Calculated properties

Calculations on the C-doped asymmetric (8 9̄ 1 5)/(4 3̄ 1̄ 1̄5) grain boundary (86°) in hcp Ru (minimum-energy arrangement found, solute density 3.86 atoms nm⁻²) with r²SCAN (remark: the solute changed the boundary's structure) yield a shortest C–Ru interatomic distance of 2.01 Å, a mean Bader charge on solute C of -0.83 e and a mean volume of the Voronoi polyhedra centred on solute carbon atoms of 10.5 Å^3.